{"formula": "zirconium(IV) pyrophosphate", "sg": "Pnnm, orthorhombic", "case": "F_O, 8h site at (0.2, 0.93, 0.27), under the most favorable growth conditions for the defect", "xc": "r²SCAN with HSE06 band edges", "remark": "The perfect crystal gains by a distortion that a defect or a carrier set off in another calculation, so it is probably unstable at 0 K, and these numbers are for the undistorted form", "formation energy (charge +1, Fermi level at VBM) [eV]": -2.67, "formation energy (charge 0, Fermi level at VBM) [eV]": 1.96, "formation energy (charge -1, Fermi level at VBM) [eV]": 5.33}
{"formula": "α-quartz SiO2", "sg": "P3221", "case": "C on O's site next to interstitial Na", "xc": "r2SCAN meta-GGA", "remark": "C_O–Na_i(+1) is lower with its parts further apart", "(1+/0) thermodynamic transition level above the valence band edge [eV]": 2.64}
{"formula": "HfO2", "sg": "Pca21", "case": "Al on Hf's site next to Ta on Hf's site", "xc": "r2SCAN meta-GGA", "remark": "the host may rearrange around Al_Hf(+1)", "complex binding energy for (Al_Hf–Ta_Hf)^•• formed from Al_Hf^• + Ta_Hf^• (> 0 is attractive) [eV]": 0.20}
{"formula": "BAs", "case": "Li migration by the interstitial mechanism, zinc-blende, charge +1", "xc": "r2SCAN meta-GGA", "remark": "this method missed its lab check", "migration energy barrier for 3D percolation [eV]": 1.39}
{"formula": "FeCuSr2O3S", "sg": "P4/nmm, tetragonal", "case": "V_S^×, in the sulfur-rich limit", "xc": "r2SCAN meta-GGA", "unrelaxed E_form [eV]": 3.61, "total magnetic moment change ΔM [μB]": 0.0}
{"formula": "MoxRu1−xS2 (x = 0.75)", "sg": "R3m, rhombohedral", "case": "random-alloy phase", "xc": "r²SCAN+rVV10", "heat of mixing [meV per atom]": 21.3, "mixing enthalpy interaction parameter [eV per shared site]": 0.341, "density ρ [g/cm3]": 4.94, "excess volume over the linear Vegard interpolation between end members [%]": 0.9}
{"formula": "Mg2SiSe4", "sg": "Pnma", "case": "Se vacancy, site 8d at 0.17 0.52 0.25", "xc": "r²SCAN with HSE06 band edges", "remark": "further charges may be stable", "PL band width W(300 K) for electron capture by the +1 state [eV]": 0.58}
{"formula": "neodymium orthoniobate", "sg": "C2/c, monoclinic", "case": "(110) slab, terminated by NdO over O", "xc": "r2SCAN meta-GGA", "surface energy σ [J m⁻²]": 1.22}
{"formula": "SnNiF6", "sg": "R-3, rhombohedral", "case": "(01-12) slab, terminated by half a plane of F over 2 F and NiSn, from the bulk band edges", "xc": "r²SCAN+U", "electron affinity (EA) [eV]": 5.43}
{"formula": "BaP3", "sg": "C2/m, monoclinic", "case": "H_i", "xc": "r²SCAN+rVV10 with HSE06 band edges", "(1+/0) thermodynamic transition level above the valence band edge [eV]": 1.14, "(1+/0) thermodynamic transition level below the conduction band edge [eV]": 0.03}
{"formula": "FeNb4P", "sg": "P4/mcc, tetragonal", "xc": "r2SCAN meta-GGA", "heat of formation [eV per atom]": -0.36}
{"formula": "BaGe2P2", "sg": "P42mc", "case": "P vacancy, in the growth that favours it most", "xc": "r²SCAN with HSE06 band edges", "E_form (EF at midgap) [eV]": 1.34}
{"formula": "LiGeSe2", "sg": "P-1", "case": "N on Se's site, site 2i at 0.29 0.78 0.4", "xc": "r²SCAN with HSE06 band edges", "remark": "further charges may be stable", "no. of unpaired e⁻ (charge 0)": 1, "no. of unpaired e⁻ (charge -1)": 0.00}
{"formula": "beta-lithium orthophosphate", "sg": "Pmn21, orthorhombic", "case": "S_O, Wyckoff 4b, (x, y, z) = (0.21, 0.69, 0.4)", "xc": "r²SCAN with HSE06 band edges", "(2+/1+) thermodynamic transition level above the valence band edge [eV]": 0.02, "(2+/1+) thermodynamic transition level below the conduction band edge [eV]": 7.99, "(1+/0) thermodynamic transition level above the valence band edge [eV]": 1.39, "(1+/0) thermodynamic transition level below the conduction band edge [eV]": 6.62, "(0/2-) thermodynamic transition level above the valence band edge [eV]": 7.68, "(0/2-) thermodynamic transition level below the conduction band edge [eV]": 0.33}
{"formula": "HfZrO4", "sg": "Pc", "case": "Sc on Hf's site next to W on Hf's site, an ordered alloy", "xc": "PBE0", "remark": "some electrons of Sc_Hf–W_Hf(-5) may be the host's own; some electrons of W_Hf(-4) may be the host's own", "complex binding energy for (Sc_Hf–W_Hf)′′′′′ formed from Sc_Hf′ + W_Hf′′′′ (> 0 is attractive) [eV]": -0.43}
{"formula": "La2N2Se", "sg": "C2/c, monoclinic", "case": "(31-1) slab, terminated by N over La, from the bulk band edges", "xc": "HSE06 hybrid DFT", "electron affinity (EA) [eV]": 1.87}